Q: What does optB88-vdW give for AsP (R-3m)?
A: The density of states within about 0.4 eV of the Fermi energy is 0.160 states/eV per atom.